Simulation summary

orthorhombic MoS4Ta in Pmmn, isolated sheet, 1 ML by LDA => D(E) averaged from about 0.2 eV below to about 0.2 eV above EF 0.446 states/eV per atom
monoclinic Li4Mg in C2/m, (100) surface, t_film = 6.8 Å by PBE => D(E) averaged from about 0.2 eV below to about 0.2 eV above EF 0.566 states/eV per atom
beta-Si2Sr, (110) surface, t_film = 6.2 Å by PBE+D3 => D(E) averaged from about 0.2 eV below to about 0.2 eV above EF 0.345 states/eV per atom
B2Y, thin film exposing the (11-20) face, ~10 Å thick, outermost Y replaced by Al by PBEsol => D(E) averaged from about 0.2 eV below to about 0.2 eV above EF 0.346 states/eV per atom
tetragonal HfNi2Si2 in I4/mmm, (100) surface, t_film = 9.3 Å by PBE => D(E) averaged from about 0.2 eV below to about 0.2 eV above EF 0.700 states/eV per atom
B2Hf, thin film exposing the (11-20) face, ~8 Å thick, outermost Hf replaced by Lu by PBEsol => D(E) averaged from about 0.2 eV below to about 0.2 eV above EF 0.337 states/eV per atom
Ti2SiGe in Cmmm by PBEsol => D(E) averaged from about 0.2 eV below to about 0.2 eV above EF 0.589 states/eV per atom
AgIn2, (101) film, about 9 Å thick, with Mg for the outermost In by PBE (remark: doubtful) => D(E) averaged from about 0.2 eV below to about 0.2 eV above EF 0.346 states/eV per atom